First-principles data

compound & symmetry & theory & result \\
\hline
C8H4Cl12CuN6 & P-1 & r²SCAN+rVV10 & net spin moment 0.03 μB/atom \\
YScCu$_4$ & F$\bar{4}$3m & r²SCAN & ε′(633 nm) -2.5; imaginary part of the dielectric function at 633 nm 13 \\
BaPt$_4$Ge$_4$ & I4/m & r²SCAN & cell volume per atom 20.2 Å³ per atom \\
CsNaSnO$_3$ & Cmcm & r²SCAN + SOC & energy separation of the spin-split valence bands 0.00 meV; α (VB spin splitting) 0.00 eV Å; SOC-induced conduction-band spin splitting 0.00 meV; spin-splitting parameter α of the conduction band 0.00 eV Å \\
TlAg2RuCl6 & R-3 & r²SCAN+rVV10 & absolute value of the spin moment μ$_S$ at the Ru site (SOC included) 0.70 μ_B \\
KPbCuCl$_6$ & C2 & r²SCAN+rVV10 & electron DOS effective mass 5.7 m_e; effective density of states for electrons at T = 300 K 3.4e+20 cm^-3; separation between the lowest conduction band and the next one of the same spin 0.33 eV; hole effective mass m$_h$* 16 m_e; effective hole mass for density of states calculations 12 m_e; N$_v$ at 300 K 1.1e+21 cm^-3 \\
Y2Ag3SnS6 & C2/m & r²SCAN & Fermi-level density of states 0.17 per eV per atom \\
Ca$_6$NpO$_8$ & Fm$\bar{3}$m & r²SCAN+U & mean Bader atomic volume of calcium 12.1 Å³; mean Bader atomic volume of neptunium 15.7 Å³; mean Bader atomic volume of oxygen 17.2 Å³ \\
IrBr3 & C2/m & r²SCAN+rVV10 & elastic stiffness constant C$_{11}$ 77.6 GPa; elastic stiffness constant C$_{12}$ 28.5 GPa; elastic stiffness constant C$_{13}$ 9.9 GPa; elastic stiffness constant C$_{22}$ 78.0 GPa; elastic stiffness constant C$_{23}$ 10.6 GPa; elastic stiffness constant C$_{33}$ 28.9 GPa \\
Ni$_2$As$_2$O$_7$ & P1 & r²SCAN+U & bulk modulus B$_0$ 120 GPa \\
AgXeF$_9$ & I4/m & HSE06 & calculated direct band gap 3.61 eV; calculated E$_g$ (with SOC) 3.56 eV; calculated SOC-corrected minimum direct gap 3.56 eV \\
Y6Bi3Sb2Se & C2/m & r²SCAN+rVV10 & mean Bader atomic volume of yttrium 17.0 Å³; mean Bader atomic volume of bismuth 43.4 Å³; mean Bader atomic volume of antimony 42.2 Å³; mean Bader atomic volume of selenium 35.5 Å³ \\
YTa$_2$Al$_4$ & I4/mmm & r²SCAN & interband part of Im ε(ω) at a photon energy of 0.5 eV 24; interband part of Im ε(ω) at a photon energy of 0.75 eV 32; interband part of Im ε(ω) at a photon energy of 1 eV 35; interband part of Im ε(ω) at a photon energy of 1.25 eV 25; interband part of Im ε(ω) at a photon energy of 1.5 eV 20; interband part of Im ε(ω) at a photon energy of 2 eV 20 \\
HgZnO2 & R-3m & r²SCAN & zinc electric field gradient (V$_{zz}$) 2.65 ×10²¹ V/m²; Zn quadrupolar asymmetry parameter η$_Q$ 0.00; size of the Zn NMR quadrupolar coupling C$_Q$ 7.82 MHz; max. NQR freq. (Zn) 2.35 MHz; oxygen electric field gradient (V$_{zz}$) 12.5 ×10²¹ V/m²; O quadrupolar asymmetry parameter η$_Q$ 0.00 \\
La$_4$Rh$_2$In$_5$ & P2/m & r²SCAN & resistivity–mean free path product along the worst axis 28.2 ×10⁻¹⁶ Ω m² \\
La4CuAg & P4/mmm & r²SCAN & calculated bandgap energy 0.00 eV \\
Ba$_2$CdP$_2$ & Cmc2$_1$ & r²SCAN+rVV10 & bulk modulus B$_0$ 43 GPa \\
BiAl2BO6 & C2/c & r²SCAN & E above hull 96 meV/atom; energy of cohesion 5.83 eV atom⁻¹; density 5.33 g/cm3; E$_{form}$ (SOC) -2.505 eV atom⁻¹ \\
Ni$_2$VBO$_6$ & Pnma & HSE06 & calculated bandgap energy 2.98 eV \\
CsCuCrTe$_2$Se & P2$_1$/m & r²SCAN+rVV10 & average net Bader charge per Cs atom 0.77 e; average net Bader charge per Cu atom 0.25 e; average net Bader charge per Cr atom 1.10 e; average net Bader charge per Te atom -0.58 e; average net Bader charge per Se atom -0.95 e \\
KCe$_2$I$_6$ & P$\bar{3}$1m & r²SCAN+U & E$_f$ -1.69 eV atom⁻¹ \\
V$_5$S$_8$ & P$\bar{1}$ & r²SCAN & volume scaling exponent of the magnetic moment 0.80; hydrostatic bulk modulus 64.1 GPa \\
RbCuHg$_2$I$_6$ & P1 & r²SCAN+rVV10 & E$_f$ -0.55 eV atom⁻¹ \\
moctezumite (PbUTe$_2$O$_8$) & - & r²SCAN+rVV10 & m$_e$*[010] 9.0 m_e \\